Computed values

- GaPtBa$_2$ (R3m): r2SCAN+rVV10 formation energy -0.68 eV/atom
- ZrNbW2Ge2 (P4mm): LDA formation energy -0.34 eV/atom
- Sn$_3$Se$_4$Te$_2$ (P3m1): r2SCAN+rVV10 (remark: doubtful: it includes the strain energy of another functional's geometry) formation energy -0.31 eV/atom
- HfWO$_4$ (Imm2): SCAN+rVV10 (remark: doubtful: it includes the strain energy of another functional's geometry) formation energy -2.48 eV/atom
- Ga$_2$ScY (Amm2): HSE06 formation energy -0.71 eV/atom
- MoNbN (P4/nmm): r2SCAN+SOC formation energy -0.90 eV/atom
- NiNbHfSi$_3$ (Amm2): PBEsol formation energy -0.54 eV/atom
- Cd$_4$GeS$_5$ (I4/mmm): r2SCAN formation energy -0.63 eV/atom
- Mg4P2O (I4/mmm): TPSS formation energy -1.29 eV/atom
- ZnRu$_2$Y$_3$ (P4/mmm): LDA (remark: doubtful: it includes the strain energy of another functional's geometry) formation energy -0.33 eV/atom
- ordered NbSi$_{0.75}$Ge$_{0.25}$Se (I-42m): rVV10 formation energy -0.54 eV/atom
- Sc6ZnGeN8 (P-42m): PET-OMAD-S (machine-learned potential) formation energy -1.32 eV/atom
- Pd$_2$CaRaO$_6$ (P3m1): r2SCAN+D3(BJ) formation energy -1.55 eV/atom
- SnAgNi (I4/mmm): MACE-MPA-0 (machine-learned potential) formation energy -0.01 eV/atom
- Nb2S5 (C2/c): MACE-MPA-0 (machine-learned potential) formation energy -0.68 eV/atom
- ordered Ti$_{0.75}$Zr$_{0.25}$Ru (Pmmm): PBEsol formation energy -0.69 eV/atom
- Nb$_3$HfN$_4$ (I4/mmm): r2SCAN+D3(BJ) formation energy -1.37 eV/atom
- Sc$_3$La (P-6m2): rev-vdW-DF2 (remark: doubtful: it includes the strain energy of another functional's geometry) formation energy 0.08 eV/atom
- lead titanate (Imma): PBEsol (remark: doubtful) formation energy -2.32 eV/atom; vs measured: PbTiO3 (P4mm): formation enthalpy = -1195 kJ/mol (298 K)
- RhKSe$_2$ (R-3m): rev-vdW-DF2 formation energy -0.73 eV/atom
- Zn$_3$Cd$_3$Se$_5$Te (P3m1): PBEsol+D3 formation energy -0.47 eV/atom
- RuTi$_2$ (I4/mmm): r2SCAN+rVV10 formation energy -0.56 eV/atom
- Bi$_2$AuK$_5$ (R-3m): LDA (remark: doubtful: it includes the strain energy of another functional's geometry) formation energy -0.45 eV/atom
- cubic hafnium(IV) nitride: HSE06 (remark: doubtful: it includes the strain energy of another functional's geometry) formation energy -1.77 eV/atom